Formula, Space group, Case, Functional, Remark, Result
NbAu2, P6/mmm, (10-11) surface, "BEEF-vdW, on RPBE's structures", -, adsorption energy of CO by BEEF-vdW -1.20 eV
MgB12, Fm-3m, -, r²SCAN, -, shear modulus 178 GPa; Young's modulus 416 GPa
Sr2GaO3Br, P4/nmm, -, r²SCAN, -, electronic permittivity by r2SCAN 3.60
sulvanite-type copper niobium sulfide, -, -, r²SCAN, -, density 4.15 g/cm³; energy above competing phases -60 meV/atom; cohesive energy 4.45 eV/atom
Sr3Cu2Ga3, C2/m, -, r²SCAN, -, formation energy -0.33 eV per atom
Ho3Al5O12 garnet, -, -, HSE, 4f moments left out, net magnetic moment 0.00 μB per atom
ZrTiMo intermetallic, Imma, -, r²SCAN, -, volume 18.5 Å³ per atom
InGaS3 (indium gallium sulfide), P61, -, HSE, -, net magnetic moment 0.00 μB per atom